DFT results

CsLiTlBi (R3m), (11-20) surface, 9.8 Å thick layer | optB88-vdW (remark: doubtful: it includes the strain energy of another functional's geometry) | surface formation energy: 0.37 J/m^2
Ta4GeSi (P4/mcc), (1 0 1) surface, 5.9 Å thick layer | r²SCAN | surface formation energy: 2.54 J/m^2
Nb5Ru3 (P4/mmm), (1 1 0) surface, 6.7 Å thick layer | PET-OMAD-S (machine-learned potential) | surface formation energy: 2.27 J/m^2
Pb3Sn2S4Se (I4mm), (100) surface, 8.3 Å film | PBEsol | surface formation energy: 0.31 J/m^2
PtAu5Ag4 (P4/mmm), (101) surface, 11.3 Å film | r²SCAN | surface formation energy: 1.19 J/m^2
Sc6As2S (C2/m), (0 1 0) surface, 5.6 Å thick layer | PBEsol | surface formation energy: 1.51 J/m^2
Nb4Ru (C2/m), (0 0 1) surface, 8.5 Å thick layer | r²SCAN | surface formation energy: 2.59 J/m^2
YbCeSe3 (Cmcm), (1 0 0) surface, 6.0 Å thick layer | r²SCAN | surface formation energy: 0.83 J/m^2
TiSiC2 (R3m), (11-20) surface, 7.9 Å thick layer | PET-MAD-S 1.6+D3(BJ) (machine-learned potential) (remark: doubtful: the cells may differ in a second way, such as a distortion that only some of them made, so their differences needn't come from the stated change) | surface formation energy: 2.41 J/m^2
Mg2CdZn2S5 (I-4m2), (1 0 0) surface, 7.8 Å thick layer | MACE-MPA-0 (machine-learned potential) | surface formation energy: 0.44 J/m^2
Cd5SSe2Te2 (Cm), (0 1 0) surface, 8.8 Å thick layer | mBEEF (remark: doubtful: it includes the strain energy of another functional's geometry) | surface formation energy: 0.25 J/m^2
MnCoPtGa (F-43m), (1 1 0) surface, 4.2 Å thick layer | HSEsol (remark: doubtful: it includes the strain energy of another functional's geometry) | surface formation energy: 1.81 J/m^2
TiNi4P2 (P4_2/mnm), (0 0 1) surface, 7.0 Å thick layer | HSE06 (remark: doubtful: it includes the strain energy of another functional's geometry) | surface formation energy: 2.05 J/m^2
PdZrSb2 (P4/nmm), (100) surface, 8.5 Å film | HSE12s+SOC (remark: doubtful: it includes the strain energy of another functional's geometry) | surface formation energy: 1.09 J/m^2
TiNbNi (Ima2), (0 1 0) surface, 6.1 Å thick layer | HSE06 (remark: doubtful: it includes the strain energy of another functional's geometry) | surface formation energy: 2.37 J/m^2
Ta11Nb (Cmmm), (0 1 0) surface, 20.9 Å thick layer | PBEsol | surface formation energy: 2.61 J/m^2
Ti2NbRh3 (P4/mmm), (1 1 0) surface, 4.1 Å thick layer | PET-MAD-S 1.6 (machine-learned potential) | surface formation energy: 2.12 J/m^2
NbNi2 (I4/mmm), (0 0 1) surface, 3.9 Å thick layer | r²SCAN | surface formation energy: 2.64 J/m^2
InGaAlP3 (Cc), (0 1 0) surface, 17.8 Å thick layer | HISS (remark: doubtful: it includes the strain energy of another functional's geometry) | surface formation energy: 0.95 J/m^2
K2NaI3 (Immm), (100) surface, 7.2 Å film | PET-OMat-S (machine-learned potential) | surface formation energy: 0.17 J/m^2
CdHgS2 (P-4m2), (100) surface, 6.2 Å film | PBEsol | surface formation energy: 0.37 J/m^2
WTi2SiC4 (P3m1), (11-20) surface, 8.1 Å thick layer | r2SCAN+rVV10+SOC (remark: doubtful: it includes the strain energy of another functional's geometry) | surface formation energy: 2.21 J/m^2
calcium molybdate (I4_1/amd), (1 1 0) surface, 7.8 Å thick layer | HSE06 | surface formation energy: 0.49 J/m^2
Cd5ZnSe6 (P31m), (10-10) surface, 6.4 Å thick layer | r²SCAN | surface formation energy: 0.36 J/m^2
TiIrCoSi (F-43m), (1 1 0) surface, 4.2 Å thick layer | PBEsol (remark: not the ground state) | surface formation energy: 1.86 J/m^2
Pd5Zn4Al (P4/mmm), (1 1 0) surface, 6.6 Å thick layer | optB88-vdW (remark: doubtful: it includes the strain energy of another functional's geometry) | surface formation energy: 1.42 J/m^2
SrCF (C2/m), (0 1 0) surface, 10.2 Å thick layer | SevenNet-0 (machine-learned potential) | surface formation energy: 0.51 J/m^2
Au3In5Sn (Imm2), (0 1 0) surface, 13.9 Å thick layer | HSE06 (remark: doubtful: it includes the strain energy of another functional's geometry) | surface formation energy: 0.63 J/m^2
ZrTaSi (P4/nmm), (100) surface, 3.8 Å film | vdW-DF3-opt2 (remark: doubtful: it includes the strain energy of another functional's geometry) | surface formation energy: 2.54 J/m^2
Nb4InC2P (P-6m2), (11-20) surface, 6.4 Å thick layer | HSEsol (remark: doubtful: it includes the strain energy of another functional's geometry) | surface formation energy: 2.73 J/m^2
Zr3S (Cmcm), (010) surface, 10.0 Å film | PBEsol | surface formation energy: 1.88 J/m^2
Rb4Hg2O (C2/m), (0 1 0) surface, 4.2 Å thick layer | r²SCAN | surface formation energy: 0.17 J/m^2